{"compound": "Rb2ThAu2Se4", "space_group": "C2/m, no. 12", "method": "DFT (PBEsol)", "remark": "doubtful: this method may have relaxed the cell to another structure than the given one", "hole mass (harmonic mean over directions) [m_e]": 0.353}
{"compound": "CaMgS2", "space_group": "P4/mmm, no. 123", "method": "DFT (PBEsol)", "hole mass (harmonic mean over directions) [m_e]": 0.441, "shear modulus (Hill average) [GPa]": 45.72, "Young's modulus (Hill average) [GPa]": 112.0, "elastic constant C11 [GPa]": 127.1, "elastic constant C12 [GPa]": 46.76}
{"compound": "SrZrO2Te", "space_group": "P4mm, no. 99", "method": "rSCAN", "remark": "doubtful", "hole mass (harmonic mean over directions) [m_e]": 0.790}
{"compound": "CsScCdBr6", "space_group": "P312, no. 149", "method": "mBEEF", "remark": "doubtful", "hole mass (harmonic mean over directions) [m_e]": 7.310}
{"compound": "Ca6Se5", "space_group": "C2/m, no. 12", "method": "r2SCAN meta-GGA", "remark": "doubtful", "hole mass (harmonic mean over directions) [m_e]": 1.730}
{"compound": "B3P2N", "space_group": "P3m1, no. 156", "method": "r2SCAN meta-GGA", "hole mass (harmonic mean over directions) [m_e]": 0.369}
{"compound": "Rb4K2Au4BrCl", "space_group": "Imm2", "method": "mBEEF", "hole mass (harmonic mean over directions) [m_e]": 0.386, "energy of mixing from Rb6Au4BrCl and K6Au4BrCl in the I4/mmm structure [meV/atom]": 4.495}
{"compound": "InAl4AsPSb3", "space_group": "Cm, no. 8", "method": "DFT (PBEsol)", "remark": "doubtful", "hole mass (harmonic mean over directions) [m_e]": 0.180}